formula & symmetry & system & functional & remark & result \\
\hline
ScWN & P4/nmm & - & DFT-r2SCAN & - & net magnetic moment μ 0.0 μ_B/atom \\
Co2Ge(210) & Pnma & - & DFT-r2SCAN & - & surface formation energy 1.4 J/m^2 \\
LaCoGe2(110) & Cmcm & - & DFT-r2SCAN & - & surface formation energy 1.2 J/m^2 \\
CuGa4As3S2 & I-4m2 & - & DD-r2SCANH with spin-orbit coupling & - & calculated E_gap 1.0 eV \\
YBeAlO4 & Pnma & Cu at an interstitial site & the study of a defect (r2SCAN, against HSE06's band edges) & - & energy of formation of the defect with the Fermi energy at the gap centre, in the growth limit that favours it 3.56 eV; formation energy of interstitial Cu at mid-gap, referenced to elemental Cu 3.56 eV \\
Cs2Cu2MgI3Br3 & P21/m & (101) surface & r2SCAN+rVV10 & - & ionization potential (IP) 4.4 eV \\
KGeTaO5 & Pna21 & - & DFT-r2SCAN & - & calculated density 5.00 g/cm3; ΔE vs. competing phases -7 meV per atom; atomization energy per atom 5.88 eV/atom \\
V2O5 & Pnma & - & r2SCAN+D4 & - & shear modulus 34 GPa; E 83 GPa \\
LiSrOF & Pnma & - & DFT-r2SCAN & - & net magnetic moment μ 0.0 μ_B/atom \\
Th2Co2In & Immm & - & DFT-r2SCAN & - & formation energy -0.2 eV/atom \\
GaRh3O6 & R3 & - & DFT-r2SCAN & - & average volume per atom 10 Å³ per atom \\
CaCuI & P-3m1 & - & DFT-r2SCAN & - & average volume per atom 30 Å³ per atom \\
Ti2SiC MAX phase(10-10) & - & - & r2SCAN+rVV10 & - & WF 4.2 eV \\
NaHf2Al7Si & P4/nmm & - & DFT-r2SCAN & - & formation energy -0.3 eV/atom \\
Pd3PtGa2Al3 & R3m & - & DFT-r2SCAN & - & calculated density 8.86 g/cm3; ΔE vs. competing phases 58 meV per atom; atomization energy per atom 4.60 eV/atom; total DOS at the Fermi energy 0.32 per eV per atom \\
BaIrO5 & P-1 & - & DFT-HSE06 & - & calculated E_gap 1.4 eV \\
HfTi4N5(110) & I4/mmm & - & DFT-r2SCAN & - & surface formation energy 1.4 J/m^2 \\
LaBi2O3N & P2_1/m & - & r2SCAN+rVV10 & - & net magnetic moment μ 0.0 μ_B/atom \\
CaCdNb2O7(110) & Ima2 & - & DFT-PBEsol & may be polar & surface formation energy 1.2 J/m^2 \\
NaSrCu2ScZrSe6 & P21 & (10-1) surface, against: TiO2 & band alignment (HSE06, as a correction to r2SCAN) & about 1.8 eV more on a face of like energy & HSE06 electron barrier height Φ_e from rutile-phase TiO2 1.38 eV \\
Ca2Cd15Al2Si6O32 & P-1 & - & DFT-r2SCAN & - & formation energy -2.1 eV/atom \\
CaBeF4 & I4_1/amd & - & DFT-r2SCAN & - & average volume per atom 12 Å³ per atom \\
Y2Bi4S9 & C2/m & neutral S vacancy & HSE06+D3 & - & M_tot(with vacancy) − M_tot(pristine) 0.00 Bohr magnetons \\
PdAl5F18 & P-1 & - & DFT-r2SCAN & the magnetic order is undecided & max. atomic moment 0.65 Bohr magnetons; magnetic polarization J 0.04 T; magnetic energy difference ΔE = E_other − E_FM (lowest-energy other order) 0.0 meV per magnetic atom \\